[r2SCANh] LiAg4Br5 (I4/m): calculated E_g = 2.33 eV
[vdW-DF-cx] LaYV2O8 (I-4m2): calculated E_g = 2.94 eV